Calculated properties

Sr4Zn in I4/mmm, under biaxial strain of +2.4% in the (100) plane / DFT (PBEsol) / calculated bandgap energy: 0.00 eV
KNa2VO4 in I-42m / DD-r2SCANH / calculated bandgap energy: 7.68 eV
palmierite-type Ba3Nb2O8 in R-3m / r2SCAN0 / calculated bandgap energy: 7.24 eV
ordered Si2.5Ge1.5C in R3m / hybrid DFT (HSE06) / calculated bandgap energy: 0.00 eV
CaAgAuSiTe3Se in P1 / DFT (r2SCAN) / calculated bandgap energy: 1.12 eV
C8H10 in P21/c, at a pressure of 1 GPa / OFR2 / calculated bandgap energy: 4.23 eV
MgLuCu2 in Fm-3m / PBEsol+U+SOC / calculated bandgap energy: 0.00 eV
C6H10N4O in P-1 / PBE0 / calculated bandgap energy: 5.84 eV